First-principles data

Within r2SCAN+SOC, monoclinic Y<sub>2</sub>Pt<sub>2</sub>In<sub>3</sub> (C2/m) is found to have an enthalpy of formation of -0.9 eV atom⁻¹.

trigonal Hf<sub>3</sub>W<sub>3</sub>C<sub>4</sub>Si<sub>2</sub> (P3m1) was studied in MS2 (remark: doubtful: it includes the strain energy of another functional's geometry), where its enthalpy of formation equals -0.3 eV atom⁻¹.

Within r2SCAN, tetragonal CuCd<sub>2</sub>AlS<sub>4</sub> (I-4) is found to have an enthalpy of formation of -0.9 eV atom⁻¹.

monoclinic Sb<sub>4</sub>As<sub>2</sub>Se<sub>3</sub> (C2/m) was studied in SevenNet-l3i5 (machine-learned potential) (remark: doubtful: it relaxed to a cell whose proportions differ from the given one's by over 8%), where its enthalpy of formation equals -0.1 eV atom⁻¹.

Within PBEsol, monoclinic sodium cyanamide (C2/m) is found to have an enthalpy of formation of -0.5 eV atom⁻¹.

Within SCAN, tetragonal Hf<sub>5</sub>Zr<sub>2</sub>C<sub>7</sub> (I4/mmm) (remark: doubtful: it includes the strain energy of another functional's geometry) is found to have an enthalpy of formation of -1.1 eV atom⁻¹.

Within r2SCAN+D4, monoclinic LaCuO<sub>3</sub> (P2<sub>1</sub>/c) is found to have an enthalpy of formation of -2.2 eV atom⁻¹.

orthorhombic Ti<sub>3</sub>Ru (Immm) was studied in r2SCAN, where its enthalpy of formation equals -0.4 eV atom⁻¹.

NaAcPb2Se3S (Imm2) was studied in r2SCAN, where its enthalpy of formation equals -1.4 eV atom⁻¹.

tetragonal La<sub>4</sub>Y<sub>4</sub>Sc (I4/mmm) was studied in MACE-MPA-0 (machine-learned potential), where its enthalpy of formation equals 0.0 eV atom⁻¹.

orthorhombic CsRbTlSb (Imm2) was studied in r2SCAN, where its enthalpy of formation equals -0.5 eV atom⁻¹.

Within PBEsol, Zn2CdHg2Se2Te3 (P1) is found to have an enthalpy of formation of -0.3 eV atom⁻¹.